crystal	symmetry	case	functional	remark	surface energy [J m⁻²]
(22-5) Ni3Rh8 surface	C2/m, No. 12	-	r²SCAN	-	2.40
(101) Ag2Ge2SSb2Se5 surface	Pc, No. 7	-	r²SCAN	-	0.27
(110) As4Si3 surface	I-42m, No. 121	-	r2SCAN+rVV10	-	0.93
(101) Ir2P10Pt3 surface	P21/c, No. 14	-	r²SCAN	may be polar	1.69
(310) Be2O3Zn surface	Cmc21, No. 36	-	r²SCAN	-	1.37
Ag5Ta3F20	Cmm2	(100) surface	r²SCAN	-	0.15
(103) Be3HgTe4 surface	I-42m, No. 121	-	r2SCAN+rVV10	-	0.60
(101) AlO6ScTe surface	P42nm, No. 102	-	r²SCAN	-	1.49
(10-11) CrRh3 surface	P63/mmc, No. 194	-	r²SCAN	-	2.57
(10-2) In8O15Sn2 surface	C2/c, No. 15	-	r²SCAN	-	0.78
(100) FH2NdO2 surface	P21/m, No. 11	-	r2SCAN+rVV10	-	0.60
(100) AuGaMg surface	P4/nmm, No. 129	-	r²SCAN	-	0.71
Zr2N	P42/mnm	(101) surface	GGA-PBEsol	-	2.37
TlHg3Cd3GeAs3Se12	R3	(01-12) surface	r2SCAN+rVV10	-	0.50
(0001) F6NaNb3O5 surface	P6322, No. 182	-	r²SCAN	-	0.26
(001) CdIn2P4Pb surface	I-4, No. 82	-	r2SCAN+rVV10	may be polar	0.88